Q: What does r2SCAN give for Ba2AlTaO6 [Fm-3m]?
A: The electronic dielectric permittivity ε_el (r2SCAN meta-GGA) is 4.31.

Task: estimate the r2SCAN result for WV13S26 [P-3].
Answer: density 3.85 g/cm3, formation energy with respect to competing phases 60 meV/atom, atomization energy per atom 4.67 eV per atom and DOS at the Fermi level 0.30 per eV per atom

Task: estimate the r2SCAN result for the (100) surface of Zn3SeS2 [Imm2].
Answer: IP 6.19 eV

Task: estimate the r2SCAN result for CoNbSi [F-43m].
Answer: volume per atom 14.6 Å^3/atom

Q: What does r2SCAN give for gamma-tristrontium tungstate(13-1) surface (remark: perhaps lowered by a distortion)?
A: The surface energy is 0.98 J/m^2.

Q: What does r2SCAN give for HfMgGd2O6 [Ibca]?
A: The site magnetic moment (max.) is 6.84 Bohr magnetons, the μ_0M is 0.00 T and the energy advantage of parallel spin alignment over the best alternative arrangement is -3 meV per magnetic atom.

Q: What does r2SCAN give for Pt4SmBa [F-43m]?
A: The density is 14.72 g/cm3, the formation energy with respect to competing phases is 89 meV/atom and the DOS at the Fermi level is 0.73 per eV per atom.

Q: What does PBEsol give for Al12Ir13Si16 [Pm-3m]?
A: The modulus of rigidity (G) is 69 GPa and the Young's modulus (Y) is 183 GPa.

Q: What does r2SCAN give for Al2PdRh [Pmma]?
A: The volume per atom is 13.7 Å^3/atom.

Task: estimate the r²SCAN+rVV10 result for ZnMgBaSe3 [Cmcm].
Answer: formation energy -1.55 eV per atom

Task: estimate the HSE06 result for Mg27Te17Se6S4 [F-43m].
Answer: calculated smallest direct gap 2.71 eV

Q: What does HSE06 give for MgPH [P4/nmm]?
A: The calculated smallest direct gap is 1.77 eV.